DFT results

DFT-PBE gives Ga₂Te₂S [Cc] (remark: doubtful: the cell and its end members may not have kept one structure) an energy of mixing ΔE_mix (reference states: Ga₂S₃ and Ga₂Te₃, both in space group Cc) of 26.68 meV atom⁻¹.
DFT-PBE predicts that CoNiSi2 [Pmn21] has a density of states within about 0.2 eV of the Fermi energy of 0.356 states/eV per atom.
DFT-PBEsol gives wurtzite magnesium selenide [P6₃mc] a V/N of 26 Å^3/atom.
DFT (LDA) predicts that a neutral S vacancy (next to 3 Cd and 3 Pb) in Pb2CdS2Se [P3m1] (24-atom cell, from the pure elements) has a ΔEf of 2.5 eV.
DFT (r2SCAN) gives Al₂Ga₂SbAs₃ [Fmm2] (remark: doubtful: it includes the strain energy of another functional's geometry) an enthalpy of formation of -0.5 eV per atom.
revPBE+D3(BJ) gives neutral antisite Bi on the Li sublattice (site 4 of 4) in BiInAg₂Li₄ [R3m] (32-site supercell, all Δμ = 0 relative to the elemental phases) (remark: doubtful: it includes the strain energy of another functional's geometry) a ΔEf of 1.0 eV.
DFT (r2SCAN) gives rock-salt LuS [Fm-3m] a density of states within about 0.4 eV of the Fermi energy of 0.376 states/eV per atom, a Voigt–Reuss–Hill shear modulus of 48.69 GPa, an isotropic Young's modulus in the Voigt–Reuss–Hill (VRH) scheme of 127.5 GPa, a c11 of 280.8 GPa, a c12 of 26.54 GPa and a c44 of 22.23 GPa.
DFT (LDA) predicts that the (101̄0) surface of NiAs-type chromium(II) telluride (film thickness 14.0 Å) (remark: doubtful: it includes the strain energy of another functional's geometry) has a surface energy γ of 0.8 J m-2.
PBE+D3(BJ) gives a neutral missing Se atom (next to 3 Nb) in MoNbS₂Se₂ [P3m1] (24 atoms per supercell) (remark: doubtful) a density of states within about 0.4 eV of the Fermi energy of 0.260 states/eV per atom.
DFT (LDA) gives Sb-site Zn (site 1 of 3) in BiSb₃Se₃Te₃ [Cm] (1 in every 9 substituted) (remark: doubtful: it includes the strain energy of another functional's geometry) a substitution energy E_sub of 0.3 eV.
DFT (LDA) predicts that the (110) surface of chalcopyrite zinc germanium diarsenide [I4̄2d] (film thickness 7.9 Å) has a mean nearest-neighbour (NN) spacing of 2.383 Å, a distance between the top and bottom atomic planes of the slab of 6.648 Å and a minimum atomic pair distance r_min of 2.331 Å.
DFT (LDA) gives a 2D slab of Sb₂SeSTe [P2/m] (1-layer slab) an ionisation energy of 5.7 eV.